Simulation summary

amorphous phase of In-Ga-Zn-O with 1:3:2 cation stoichiometry, O atom (neighbours Ga at 1.84 Å (which has 4 O), Zn at 1.98 Å (4 O), Ga at 2.01 Å (5 O), Zn at 2.16 Å (5 O)), no defects, quench #6 by LAK ΔSCF on r²SCAN geometries (remark: not checked against measurements; a learned potential made the glass) → core-level O 1s binding-energy shift (relative to its element's mean in the defect-free film) 0.41 eV
bare In0.5Ga0.5As(110), O atom (bonded to C, and to Ga of the surface; accepting an H bond from O) of intact adsorbed acetylacetone (enol), coverage 0.69 per nm² by r²SCAN ΔSCF on r²SCAN+rVV10 geometries (remark: not checked against measurements; the alloy is an ordered stand-in; less sure, as electrons probably drifted into a level that the hole pulls down) → core-level O 1s binding-energy shift (relative to O bonded to C in gaseous Hacac) 0.18 eV, final-state (screening) part of the O 1s shift (relative to O bonded to C in gaseous Hacac) -2.00 eV
amorphous phase of In-Ga-Zn-O with 2:1:3 cation stoichiometry, O atom (neighbours Ga at 1.89 Å (which has 4 O), In at 2.16 Å (4 O), In at 2.19 Å (5 O), In at 2.44 Å (5 O); 2.53 Å from the defect) at an O vacancy holding one H (charge +1; as H on metal; the missing O was bonded to 3 In; nearest metals In at 2.1 Å, In at 2.2 Å, In at 2.6 Å, Ga at 2.7 Å and Ga at 3.2 Å) by r²SCAN ΔSCF (remark: not checked against measurements; a learned potential made the glass; without the cell's charged background, about 0.2 eV higher per unit of positive charge) → core-level O 1s binding-energy shift (relative to its element's mean in the defect-free film) 0.21 eV
amorphous oxide of Ga and Zn in the atomic ratio 5:1, O atom (neighbours Ga at 1.82 Å (which has 4 O), Ga at 1.84 Å (5 O), Ga at 2.31 Å (5 O); 3.41 Å from the defect) at an O vacancy holding one H (charge +1; as H on metal; the missing O was bonded to 3 Ga; nearest metals Ga at 1.6 Å, Ga at 1.9 Å, Ga at 2.3 Å, Ga at 3.2 Å and Ga at 3.6 Å) by r²SCAN ΔSCF (remark: not checked against measurements; a learned potential made the glass; includes a lasting rearrangement of the glass; without the cell's charged background, about 0.2 eV higher per unit of positive charge) → core-level O 1s binding-energy shift (relative to its element's mean in the defect-free film) -0.68 eV
amorphous In-Ga-Zn oxide (In:Ga:Zn = 4:2:3), O atom (of a hydroxyl; neighbours In at 2.15 Å (which has 5 O), In at 2.34 Å (6 O), In at 2.52 Å (5 O); H at 0.978 Å; 0.98 Å from the defect) at interstitial H (charge +1; as a hydroxyl; nearest metals In at 2.6 Å, In at 2.7 Å, In at 2.8 Å, In at 2.9 Å and Ga at 3.1 Å) by r²SCAN ΔSCF (remark: a learned potential made the glass; without the cell's charged background, about 0.2 eV higher per unit of positive charge) → core-level O 1s binding-energy shift (relative to its element's mean in the defect-free film) 1.80 eV
bare monoclinic HfO2(-111), O atom (bonded to C) of intact adsorbed CO, coverage 0.76 per nm² by PBEsol ΔSCF on r²SCAN+rVV10 geometries (remark: not checked against measurements; less sure, as electrons probably drifted into a level that the hole pulls down) → core-level O 1s binding-energy shift (relative to O bonded to C in gaseous CO) -2.13 eV
ZrO2 on Al2O3 (both amorphous), O atom (bonded to 3 Zr at 2.05 to 2.11 Å; 3.4 Å from the defect's centre; 4.9 Å into the amorphous ZrO2 from the interface) at interstitial H (charge +1; 4.1 Å into the amorphous ZrO2 from the interface) in a stack by HSE06 ΔSCF (remark: atoms' shifts narrowly missed their lab check; one small model of the interface) → core-level O 1s binding-energy shift (relative to the same atom without the defect) 0.19 eV
a-InGaZnO4 (cooling rate 3 K/ps), O atom (neighbours Ga at 1.84 Å (which has 3 O), Ga at 1.85 Å (5 O), In at 2.24 Å (6 O); 3.25 Å from the defect) at an O vacancy holding one H (charge -1; as H on metal; the missing O was bonded to 2 Ga and 2 Zn; nearest metals Ga at 1.6 Å, Zn at 1.7 Å, Zn at 2.0 Å, Ga at 2.5 Å and Zn at 3.4 Å) by LAK ΔSCF on r²SCAN geometries (remark: not checked against measurements; a learned potential made the glass; it may ionize in a larger cell; metals trap two of the electrons, and in HSE06 such forms are almost never as stable as charge +1; without the cell's charged background, about 0.2 eV higher per unit of positive charge) → core-level O 1s binding-energy shift (relative to its element's mean in the defect-free film) -0.79 eV
(0001) face of hexagonal-phase La2O3 after hydroxylation, with OH at an areal density of 10.0 nm⁻², surface O atom (bonded to 3 La, and to Hf of the adsorbate; 0.7 Å below the adsorbate-free surface's top heavy atom) beside intact adsorbed HfCl4, adsorbate coverage of 0.83 per nm² by r²SCAN ΔSCF on r²SCAN+rVV10 geometries (remark: its lab check passed, but had no case like this; one of several forms of this termination; the surface is metastable, as it has a lower form; the substrate's O line converged slowly; a bond of the surface opens; a little less sure, as it converged slowly) → core-level O 1s binding-energy shift (relative to the substrate's own line) 1.06 eV, final-state (screening) part of the O 1s shift (relative to the substrate's own line) 0.25 eV
m-phase HfO2(001) on an amorphous SiO2 layer, O atom (bonded to 1 Si at 1.62 Å and 1 Hf at 1.97 Å with an angle of 105°; 3.2 Å from the defect's centre; 0.4 Å into the amorphous SiO2 from the interface) at an O vacancy with 2 Al in place of 2 Hf beside it (charge -2; 1.3 Å into the monoclinic HfO2 from the interface) in a stack by HSE06 ΔSCF (remark: atoms' shifts narrowly missed their lab check; one small model of the interface; includes a wider rearrangement of the stack) → core-level O 1s binding-energy shift (relative to the same atom without the defect) -1.86 eV
hydroxyl-covered β-Ga2O3(010) slab with 5.8 terminal and 5.8 bridging OH per nm² of surface, O atom (in C5H7O2; bonded to C; accepting 2 H bonds from O) of reacted acetylacetone (enol) (split into C5H7O2 (on Ga) and H (on O)), adsorbate coverage of 0.73 per nm² by r²SCAN ΔSCF on r²SCAN+rVV10 geometries (remark: not checked against measurements; other products may be lower) → core-level O 1s binding-energy shift (relative to O bonded to C in gaseous Hacac) -0.39 eV, initial-state part of the O 1s shift (relative to O bonded to C in gaseous Hacac) 0.80 eV, final-state (screening) part of the O 1s shift (relative to O bonded to C in gaseous Hacac) -1.19 eV
amorphous SiO2 on amorphous InGaZnO4, O atom (bonded to 1 Ga at 1.94 Å and 3 Zn at 1.98 to 2.09 Å; 2.9 Å from the defect's centre; 2.2 Å into the amorphous InGaZnO4 from the interface) at interstitial O (charge -2; 1.8 Å into the amorphous InGaZnO4 from the interface) in a stack by HSE06 ΔSCF (remark: atoms' shifts narrowly missed their lab check; one small model of the interface; includes a wider rearrangement of the stack) → core-level O 1s binding-energy shift (relative to the same atom without the defect) -0.53 eV
amorphous SiO2 with 4.1 OH per nm², O atom (in C12H28HfO4; bonded to C and Hf; O-C 1.41 Å, O-Hf 1.93 Å; one of 2 alike) of reacted Hf(OiPr)4 (split into C9H21HfO3 (on O) and C3H7O (on Si)), coverage 0.34 per nm² by r²SCAN ΔSCF on r²SCAN+rVV10 geometries (remark: not checked against measurements; one small patch, and a learned potential made the glass; the surface is metastable, as it has a lower form; other products may be lower) → core-level O 1s binding-energy shift (relative to O bonded to C and Hf in gaseous Hf(OiPr)4) -0.16 eV, initial-state part of the O 1s shift (relative to O bonded to C and Hf in gaseous Hf(OiPr)4) 0.36 eV, final-state (screening) part of the O 1s shift (relative to O bonded to C and Hf in gaseous Hf(OiPr)4) -0.52 eV
hydroxylated α-Al2O3(0001) termination with 15.3 μ-OH/nm², O atom (in C4H10AlO; bonded to C and Al; accepting an H bond from O) of the adsorbed product of the step O-H* + AlMe2(OiPr) → O-AlMe(OiPr)* + CH4, adsorbate coverage of 0.73 per nm² by r²SCAN ΔSCF on r²SCAN+rVV10 geometries (remark: not checked against measurements; the product may have lower forms) → core-level O 1s binding-energy shift (relative to O bonded to C and Al in gaseous AlMe2(OiPr)) -2.17 eV, initial-state part of the O 1s shift (relative to O bonded to C and Al in gaseous AlMe2(OiPr)) -1.26 eV
amorphous oxide of In and Ga in the atomic ratio 1:5, O atom (neighbours Ga at 1.87 Å (which has 5 O), In at 2.04 Å (4 O), In at 2.07 Å (6 O); 2.73 Å from the defect) at interstitial H (charge -1; as H on metal; nearest metals Ga at 1.6 Å, In at 2.0 Å, In at 3.3 Å, Ga at 3.4 Å and Ga at 3.5 Å) by r²SCAN ΔSCF (remark: not checked against measurements; a learned potential made the glass; usually not the lowest form at this charge; without the cell's charged background, about 0.2 eV higher per unit of positive charge) → core-level O 1s binding-energy shift (relative to its element's mean in the defect-free film) -0.26 eV
baddeleyite (zirconia), Ti_Zr-Si_Zr associate, charge 0, atom: O with 1 Si at 1.66 Å, 1 Zr at 2.20 Å and 1 Ti at 2.25 Å, 1.7 Å from the defect by HSE06 ΔSCF on r²SCAN geometries (remark: such values missed their lab check) → core-level O 1s binding-energy shift (relative to the same site in the perfect crystal) 0.79 eV, core-level O 1s binding-energy shift (relative to the mean over O's sites in the perfect crystal) 0.54 eV
In2O3 in the amorphous state, O atom (neighbours In at 2.07 Å (which has 5 O), In at 2.12 Å (6 O), In at 2.15 Å (6 O); 2.21 Å from the defect) at an O vacancy (charge +2; the missing O was bonded to 3 In; nearest metals In at 2.0 Å, In at 2.1 Å, In at 2.2 Å, In at 3.4 Å and In at 3.6 Å) by HSE06 ΔSCF on r²SCAN geometries (remark: not checked against measurements; a learned potential made the glass; without the cell's charged background, about 0.2 eV higher per unit of positive charge) → core-level O 1s binding-energy shift (relative to its element's mean in the defect-free film) 0.33 eV
SiO2 on Si0.75Ge0.25(110) biaxially strained to the Si lattice constant, O atom (bonded to 2 Si at 1.60 to 1.67 Å with an angle of 140°; 3.3 Å from the defect's centre; 0.4 Å into the amorphous SiO2 from the interface) at a Si dangling bond (backed by three Si, a centre of the Pb family) (charge -1; 0.6 Å into the Si0.75Ge0.25 from the interface) in a stack by PBEsol ΔSCF on HSE06 geometries (remark: atoms' shifts narrowly missed their lab check; one small model of the interface) → core-level O 1s binding-energy shift (relative to the mean line inside the amorphous SiO2 without the defect) -1.45 eV, initial-state part of the O 1s shift (relative to the mean line inside the amorphous SiO2 without the defect) -0.42 eV, final-state (screening) part of the O 1s shift (relative to the mean line inside the amorphous SiO2 without the defect) -1.03 eV
ordered Hf0.5Zr0.5O2 (Pc), La_Hf-Ga_Hf associate, polar orthorhombic phase, Hf and Zr in alternate (001) planes, charge -2, atom: O with 2 Zr at 2.02 to 2.21 Å and 1 Hf at 2.06 Å, 2.9 Å from the defect by PBEsol ΔSCF on r²SCAN geometries (remark: such values missed their lab check) → core-level O 1s binding-energy shift (relative to the same site in the perfect crystal) -1.06 eV, core-level O 1s binding-energy shift (relative to the mean over O's sites in the perfect crystal) -0.83 eV
Al2O3 layer on the (001) surface of germanium, O atom (bonded to 2 Al at 1.80 to 1.96 Å and 1 Ge at 1.89 Å; 2.1 Å from the defect's centre; 1.8 Å into the amorphous Al2O3 from the interface) at a Ge dangling bond (backed by three Ge) with added F (charge 0; 0.4 Å into the amorphous Al2O3 from the interface) in a stack by r²SCAN ΔSCF on HSE06 geometries (remark: atoms' shifts narrowly missed their lab check; one small model of the interface; the defect has rebonded away from its first site) → core-level O 1s binding-energy shift (relative to the mean line inside the amorphous Al2O3 without the defect) -0.49 eV
amorphous In-Zn oxide (In:Zn = 5:1), O atom (neighbours Zn at 2.00 Å (which has 4 O), In at 2.10 Å (6 O), In at 2.12 Å (5 O); 3.22 Å from the defect) at an O vacancy holding one H (charge +1; as H on metal; the missing O was bonded to 3 In and 1 Zn; nearest metals In at 2.1 Å, In at 2.2 Å, In at 2.6 Å, Zn at 3.3 Å and In at 3.4 Å) by LAK ΔSCF on r²SCAN geometries (remark: not checked against measurements; a learned potential made the glass; without the cell's charged background, about 0.2 eV higher per unit of positive charge) → core-level O 1s binding-energy shift (relative to its element's mean in the defect-free film) 0.03 eV
amorphous oxide of In and Zn in the atomic ratio 2:1, O atom (of a hydroxyl; neighbours Zn at 1.93 Å (which has 4 O), Zn at 2.19 Å (5 O), In at 2.44 Å (6 O); H at 0.986 Å; 0.99 Å from the defect) at interstitial H (charge -1; as a hydroxyl; nearest metals Zn at 2.5 Å, Zn at 2.6 Å, In at 2.7 Å, In at 2.8 Å and In at 2.9 Å) by r²SCAN ΔSCF (remark: a learned potential made the glass; metals trap two of the electrons, and in HSE06 such forms are almost never as stable as charge +1; includes a lasting rearrangement of the glass; without the cell's charged background, about 0.2 eV higher per unit of positive charge) → core-level O 1s binding-energy shift (relative to its element's mean in the defect-free film) 0.55 eV
HfO2 on Al2O3 (both amorphous), O atom (bonded to 3 Al at 1.73 to 1.89 Å; 1.8 Å from the defect's centre; 3.1 Å into the amorphous Al2O3 from the interface) at an O vacancy (charge +2; 1.9 Å into the amorphous Al2O3 from the interface) in a stack by r²SCAN ΔSCF on HSE06 geometries (remark: atoms' shifts narrowly missed their lab check; one small model of the interface; includes a wider rearrangement of the stack) → core-level O 1s binding-energy shift (relative to the mean line inside the amorphous Al2O3 without the defect) 0.65 eV
Al2O3 on InGa3Zn2O8 (both amorphous), O atom (bonded to 1 O at 1.46 Å and 2 Al at 1.87 to 1.90 Å; bonded to the added O; 3.4 Å into the amorphous Al2O3 from the interface) at interstitial O (charge 0; 2.9 Å into the amorphous Al2O3 from the interface) in a stack by r²SCAN ΔSCF on HSE06 geometries (remark: atoms' shifts narrowly missed their lab check; one small model of the interface; includes a wider rearrangement of the stack; a final state kept from drawing electrons into an empty level) → core-level O 1s binding-energy shift (relative to the mean line inside the amorphous Al2O3 without the defect) 2.03 eV